Computed values

PBE gives Au2PrSi2 (#139) a formation energy of -0.6 eV per atom. r2SCAN+U gives CuCoO5P (#15) a formation energy of -1.6 eV per atom. r2SCAN+rVV10 gives Fe4CaNaP4 (#123) a formation energy of -0.6 eV per atom. r2SCAN+U predicts that Fe2HgOF5 (#119) has a net magnetic moment of 0.0 μB per atom.